r2SCAN+rVV10 gives a free-standing α-Al2O3(10-10) thin film (corundum, R-3c, 6 cation layers) (4.8 x 4.8 x 13.0 Å reference cell for hkl, uncovered surfaces) (remark: not checked against measurements) a surface energy (mean of both faces) of 2.6 J/m², an energy relative to the bulk α (corundum, R-3c) phase of 844.0 meV per cation and a magnitude of the difference between its faces' vacuum levels of 0.00 eV.